DFT results

compound; space group; method; result
La-Au compound LaAu5; #216; r2SCAN; "shear modulus 18.2 GPa; Young's modulus 51.9 GPa; Poisson ratio 0.43; density 15.3 g/cm³; hydrostatic bulk modulus 121 GPa; universal anisotropy index 0.06"
Ba2Ag3AlSn4; P-4m2; r2SCAN; resistivity times mean free path along worst axis 54.8 ×10⁻¹⁶ Ω m²
BaAuAl; P4/nmm; r2SCAN; "interband ε2 (0.5 eV) 29; interband ε2 (0.75 eV) 22; interband ε2 (1 eV) 22; interband ε2 (1.25 eV) 22; interband ε2 (1.5 eV) 17; interband ε2 (2 eV) 19"
C18H36Cl4N8O6Pt; #2; r2SCAN+rVV10; volume 9.8 Å³ per atom
C12H21NO2; #2; r2SCAN+rVV10; "field gradient Vzz (N) -11.1 ×10²¹ V/m²; field gradient's asymmetry (N) 0.50; quadrupole coupling size (N) 5.51 MHz; highest NQR line (N) 4.82 MHz"
Ba-In-Sn compound BaIn3Sn; #63; r2SCAN; "colour CIELAB (L*) 83; colour CIELAB (a*) -2; colour CIELAB (b*) -2; colour CIELAB (C*) 3"
RbRu(NH3)6(ClO4)2Cl2; #148; HSE06; calculated least direct gap 2.78 eV
copper manganese rhodium selenide CuMnRhSe4; #74; r2SCAN; magnetic moment 0.44 μB per atom
zirconium nickel nitride Zr4NiN2; #63; r2SCAN; "nearest neighbours (Zr–N) 2.27 Å; nearest neighbours (Zr–Ni) 2.57 Å"
Ti-Ag-In compound Ti4AgIn; #65; r2SCAN; "interband ε2 (0.5 eV) 47; interband ε2 (0.75 eV) 46; interband ε2 (1 eV) 38; interband ε2 (1.25 eV) 37; interband ε2 (1.5 eV) 38; interband ε2 (2 eV) 24"
indium tin selenide In4SnSe7; #7; r2SCAN+rVV10; "elastic constant (C44) 10.2 GPa; elastic constant (C55) 7.6 GPa; elastic constant (C66) 7.5 GPa; elastic constant (C15) -1.5 GPa; elastic constant (C25) -0.3 GPa; elastic constant (C35) -2.7 GPa"
CeNi(PO4)2; #164; r2SCAN+U; "mean Bader basin volume (Ce) 15.7 Å³; mean Bader basin volume (Ni) 9.0 Å³; mean Bader basin volume (P) 2.7 Å³; mean Bader basin volume (O) 14.3 Å³"
SrMg(CO3)2; R-3; r2SCAN; elastic constant (C15) -16.4 GPa
KPdPS4; #140; r2SCAN+rVV10; "nearest neighbours (P–S) 2.05 Å; nearest neighbours (Pd–S) 2.33 Å; nearest neighbours (K–S) 3.28 Å"
Ti-Ni-Rh-Zn compound TiNiRh4Zn2; #123; r2SCAN; "electrons per atom (filled shells, Zn 3d) 10; band centre from the Fermi level (filled shells, Zn 3d) -6.92 eV"
scandium copper germanide ScCuGe; #186; r2SCAN; states at the Fermi level 0.12 per eV per atom